## padmaite (PdBiSe), Ni substitutional on Pd (Ni_Pd), 1 out of 8
r2SCAN results
unit-cell edge length a: 6.464 Å
average distance from the dopant site to its 6 nearest neighbors: 2.591 Å
relative change in volume per atom: -1.527 %

## Sr2MgZn (P4/mmm), Li substitutional on Zn (Li_Zn), dopant: Li, 10%
r2SCAN results
unit-cell edge length a: 3.965 Å
lattice constant c: 8.448 Å
average distance from the dopant site to its 8 nearest neighbors: 3.475 Å
relative change in volume per atom: 0.825 %

## TiVSn2Se8 (P1)
rVV10 results
unit-cell edge length a: 3.706 Å
b-axis length: 6.773 Å
lattice constant c: 12.37 Å

## EuRhAl4Si2 (P4/mmm), Ir substituting for Rh, 1 in 4
PBEsol results
unit-cell edge length a: 4.149 Å
lattice constant c: 8.198 Å
average distance from the dopant site to its 8 nearest neighbors: 2.500 Å
relative change in volume per atom: 0.281 %